## MgO (magnesium oxide), Cd-on-Mg substitution, neutral charge state
DFT (r2SCAN) results
distance from Cd to O (the 6 nearest O): 2.23 Å
stretching force constant between Cd and O (the 6 nearest O): 5.7 eV/Å²

## ZnO (zinc oxide), Cd-on-Zn substitution, neutral charge state
DFT (r2SCAN) results
distance from Cd to O (the 3 nearest O): 2.17 Å
stretching force constant between Cd and O (the 3 nearest O): 6.9 eV/Å²
distance from Cd to O (the 4th nearest O): 2.18 Å
stretching force constant between Cd and O (the 4th nearest O): 6.2 eV/Å²